derived from Eliashberg theory (on r2SCAN's linear response, with PBEsol's spin-orbit correction) gives Heusler ScNi2Sn in Fm-3m, no. 225 a depairing current density J_d of the defect-free crystal of 6 MA/cm².
derived from Eliashberg theory (on r2SCAN's linear response, with PBEsol's spin-orbit correction) predicts that Rh2Te in I4/mmm, no. 139 (spin-orbit: if heavy) has a depairing current density J_d of the defect-free crystal of 1 MA/cm².